PBE predicts that a (110)-oriented surface of hafnium titanium oxide HfTiO$_4$ (space group Pmc2$_1$) (3.6 Å film) (remark: doubtful: it includes the strain energy of another functional's geometry) has a specific surface energy of 0.44 J m⁻².
r2SCAN predicts that a (100)-oriented surface of lead cadmium telluride Pb$_3$Cd$_2$Te$_5$ (space group C2/m) (6.4 Å film) (remark: doubtful: it includes the strain energy of another functional's geometry) has a specific surface energy of 0.48 J m⁻².
SevenNet-0 (machine-learned potential) gives the (11-20) surface of CuInO2 (space group P3m1) (5.2 Å film) a specific surface energy of 0.41 J m⁻².
PBEsol predicts that the (100) surface of ThCu2Ge2 (space group I4/mmm) (8.3 Å film) has a specific surface energy of 1.64 J m⁻².
rigid-ion Morse (force field) predicts that a (11-20)-oriented surface of magnesium nickel oxide MgNiO$_2$ (space group R-3m) (6.0 Å film) has a specific surface energy of 2.02 J m⁻².
PBE+U gives rutile CoF$_2$(001) (4.8 Å film) (remark: doubtful: it includes the strain energy of another functional's geometry) a specific surface energy of 1.01 J m⁻².
rev-vdW-DF2 gives a (001)-oriented surface of iridium germanide IrGe (space group Pnma) (9.4 Å film) a specific surface energy of 1.69 J m⁻².
PBE predicts that hcp Ni(10-10) (8.6 Å film) has a specific surface energy of 1.93 J m⁻². Experiment gives Ni (Fm-3m) a mean surface energy of 2.28 J/m².
PBE predicts that the (0001) surface of In (space group R-3m) (14.2 Å film) has a specific surface energy of 0.29 J m⁻². When In (phase not stated) is measured, the mean surface energy is 0.674 J/m² (high temperature, printed temperature unit doubtful).
PET-MAD-S 1.6 (machine-learned potential) predicts that cubic SrF$_2$(110) (14.3 Å film) has a specific surface energy of 0.67 J m⁻². Experiment gives SrF2 (fluorite, Fm-3m) a surface energy of 0.42 J/m² (controlled cleavage).
PBE gives rocksalt NiO(001) (6.1 Å film) (remark: not the ground state; doubtful: it includes the strain energy of another functional's geometry) a specific surface energy of 0.41 J m⁻².
r2SCAN gives FeB-type TiSi(001) (10.0 Å film) a specific surface energy of 2.58 J m⁻².
PW91 gives a (110)-oriented surface of tin lead sulfide SnPbS$_2$ (space group P4/mmm) (11.8 Å film) (remark: doubtful: it includes the strain energy of another functional's geometry) a specific surface energy of 0.07 J m⁻².
PBE gives the (11-20) surface of Cs2O (space group R-3m) (4.3 Å film) a specific surface energy of 0.08 J m⁻².
LDA gives a (010)-oriented surface of vanadium niobium sulfide VNbS$_4$ (space group Cmmm) (16.6 Å film) (remark: doubtful: it includes the strain energy of another functional's geometry) a specific surface energy of 0.50 J m⁻².
PBEsol gives rutile HfO$_2$(001) (space group P4$_2$/mnm) (8.0 Å film) a specific surface energy of 2.19 J m⁻².